First-principles data

PBE predicts that Li2PdAl in F-43m, No. 216 (remark: without LO-TO splitting) has a highest zone-center phonon frequency of 433 cm⁻¹.
LDA gives Cu2CdSnO4 in P-3m1, No. 164 ((0001) plane strained biaxially by -0.75%) (remark: doubtful: the average over energy may be far from the value at the Fermi level itself, and can even change the other way) a density of states within about 0.2 eV of the Fermi level of 0.476 states/eV per atom.
PW91 gives ZrHg3 in Pm-3m, No. 221 (remark: doubtful) a mean Fermi velocity of 3.664 10⁵ m/s.
PBE predicts that TiRhPdSn in F-43m, No. 216 (external pressure of 15 GPa) has a density of states within about 0.2 eV of the Fermi level of 0.853 states/eV per atom and a mean Fermi velocity of 2.540 10⁵ m/s.
LDA predicts that 27R-silicon carbide (-1% strain applied along the [1-100] axis) has a calculated smallest direct gap of 3.197 eV. When unstrained SiC (cubic, F-43m) is measured, the smallest direct gap is 6.0 eV (300 K).
HSE06@PBE gives SnSi7C8 in P3m1 (-0.8% biaxial strain in the (0001) plane) a calculated band gap of 1.64 eV.
SevenNet-0 (machine-learned potential) predicts that cubic perovskite lead hafnate (starting from the Pm-3m structure) has a formation energy of -2.58 eV per atom.
PBEsol gives TlSe-type KInS2 in I4/mcm (remark: without LO-TO splitting) a highest zone-center phonon frequency of 334 cm⁻¹.
PBE predicts that LaScFe4 in F-43m (+3% uniaxial strain along [001]) has a net magnetic moment of 1.15 μB per atom.
PBEsol gives B1 zirconium nitride (-2.4% strain applied along the [110] axis) a density of states within about 0.2 eV of the Fermi level of 0.317 states/eV per atom, a mean Fermi velocity of 10.32 10⁵ m/s, an energy relative to the unstrained cell of 7.036 meV/atom and a uniaxial stress, positive in tension of -8.266 GPa.
PET-OMat-S (machine-learned potential) predicts that Al2Se2Te in R3m, No. 160 (remark: doubtful: it includes the strain energy of another functional's geometry) has a formation energy of -0.59 eV per atom.
PBEsol predicts that SmNiFeSn2 in I-4m2 (at 4 GPa) has a change in volume of -4.258 %.
PBEsol gives Cs3LuCl3Br3 in R3m, No. 160 (external pressure of 0.5 GPa) a volume of 40.0 Å³ per atom.
rev-vdW-DF2 predicts that GaHg in P213 (remark: doubtful: it includes the strain energy of another functional's geometry) has a formation energy of 0.07 eV per atom.
PBE gives Fe3SSe2 in P3m1, No. 156 a formation energy of -0.09 eV per atom.
SevenNet-0 (machine-learned potential) gives Th2Zn in I4/mcm a formation energy of -0.16 eV per atom.
MEAM (force field) gives MnFe2Ni9 in P4/mmm, No. 123 ((110) plane strained biaxially by +3%) a volume of 11.7 Å³ per atom.
r2SCAN gives Au4V2O7 in P-3m1, No. 164 (remark: doubtful) a density of states within about 0.4 eV of the Fermi level of 0.263 states/eV per atom.
r2SCAN predicts that MnP-type platinum silicide ((001) plane strained biaxially by +2%) has a density of states within about 0.2 eV of the Fermi level of 0.223 states/eV per atom, an energy relative to the unstrained cell of 10.20 meV/atom and a mean in-plane stress, positive in tension of 5.205 GPa.
r2SCAN predicts that Ge3N4 in I-43d has a mean electron effective mass of 0.22 electron masses.
MACE-MPA-0 (machine-learned potential) gives ScPb2TaO6 in Pmm2, No. 25 ((001) plane strained biaxially by +1%) an energy relative to the unstrained cell of 1.949 meV/atom and a mean in-plane stress, positive in tension of 2.203 GPa.
r2SCAN+D3(BJ) predicts that W3MoSe2Te6 in Pm, No. 6 has a density of states within about 0.4 eV of the Fermi level of 0.229 states/eV per atom.
MACE-MPA-0 (machine-learned potential) predicts that ZnTe (zinc telluride) has a formation energy of -0.50 eV per atom. Experiment gives ZnTe (F-43m) a formation enthalpy of -28.1 kcal/mol (298 K).
HSEsol predicts that Sc2InGaO6 in R3, No. 146 has a calculated smallest direct gap of 5.523 eV.